r²SCAN gives $\mathrm{Ca_{Ba}}$ in AlBaSi (P-6m2, #187) (1 in 8) a N(E) within ~0.4 eV of E$_F$ of 0.446 states/eV per atom.

GGA-PBE predicts that a neutral Si-on-Ir antisite (site 2 of 2) in ZrTaIr2Si2 (Pmn21) (24-atom cell) has a N(E) within ~0.4 eV of E$_F$ of 0.415 states/eV per atom.